DFT results

* Zr10Ga6N (No. 162), (11-20)-oriented surface, 8.1-Å-thick slab: r2SCAN mean distance to the nearest neighbour 2.560 Å, distance between the film's outermost nuclei 7.120 Å, shortest distance between two atoms 2.224 Å
* Cr3Mn4 (No. 139), (101)-oriented surface, 8.2-Å-thick slab: r2SCAN mean distance to the nearest neighbour 2.269 Å, distance between the film's outermost nuclei 7.284 Å, shortest distance between two atoms 2.182 Å
* MgLaCuZn (F-43m), (110) surface, 7.3 Å film: r2SCAN mean distance to the nearest neighbour 2.844 Å, distance between the film's outermost nuclei 5.476 Å, shortest distance between two atoms 2.775 Å
* Au2Ag6Sb (No. 71), (010)-oriented surface, 17.4-Å-thick slab: r2SCAN mean distance to the nearest neighbour 2.844 Å, distance between the film's outermost nuclei 15.86 Å, shortest distance between two atoms 2.785 Å
* AgInSeTe (No. 160), (11-20)-oriented surface, 4.4-Å-thick slab: r2SCAN mean distance to the nearest neighbour 2.632 Å, distance between the film's outermost nuclei 3.428 Å, shortest distance between two atoms 2.567 Å
* Fe2Al (No. 141), (001)-oriented surface, 16.7-Å-thick slab: PBEsol mean distance to the nearest neighbour 2.496 Å, distance between the film's outermost nuclei 14.78 Å, shortest distance between two atoms 2.444 Å
* NbCuSe2 (No. 186), (11-20)-oriented surface, 7.0-Å-thick slab: r2SCAN mean distance to the nearest neighbour 2.396 Å, distance between the film's outermost nuclei 6.099 Å, shortest distance between two atoms 2.309 Å
* Ge3N4, (0001) film, about 8 Å thick, with P for the outermost N: PBEsol mean distance to the nearest neighbour 1.839 Å, height between the outermost atoms 8.643 Å, distance from a replaced site to the nearest atom of the rest of the film 2.344 Å
* Ti2Nb2CN3 (C2/m), (010) surface, 6.1 Å film: r2SCAN mean distance to the nearest neighbour 2.012 Å, distance between the film's outermost nuclei 4.779 Å, shortest distance between two atoms 1.914 Å
* VNi3, (10-10) film, about 8 Å thick, with Pd for the outermost Ni: PBEsol mean distance to the nearest neighbour 2.396 Å, height between the outermost atoms 7.378 Å, distance from a replaced site to the nearest atom of the rest of the film 2.481 Å
* ScWN3 (No. 11), (001)-oriented surface, 7.5-Å-thick slab: HSE06 mean distance to the nearest neighbour 1.910 Å, distance between the film's outermost nuclei 5.791 Å, shortest distance between two atoms 1.801 Å
* Ti5Ta (No. 189), (10-10)-oriented surface, 8.7-Å-thick slab: PBEsol mean distance to the nearest neighbour 2.719 Å, distance between the film's outermost nuclei 7.067 Å, shortest distance between two atoms 2.710 Å
* MgNb2S4 (No. 58), (100)-oriented surface, 5.7-Å-thick slab: r2SCAN mean distance to the nearest neighbour 2.434 Å, distance between the film's outermost nuclei 5.080 Å, shortest distance between two atoms 2.372 Å
* CdBiS2Cl (C2/m), (100) surface, 12.7 Å film: HSE06 mean distance to the nearest neighbour 2.558 Å, distance between the film's outermost nuclei 11.23 Å, shortest distance between two atoms 2.454 Å
* V2Rh3 (No. 71), (010)-oriented surface, 5.4-Å-thick slab: PBEsol mean distance to the nearest neighbour 2.531 Å, distance between the film's outermost nuclei 3.559 Å
* Hf5Ru4Ni (No. 123), (101)-oriented surface, 12.5-Å-thick slab: r2SCAN mean distance to the nearest neighbour 2.648 Å, distance between the film's outermost nuclei 11.66 Å, shortest distance between two atoms 2.483 Å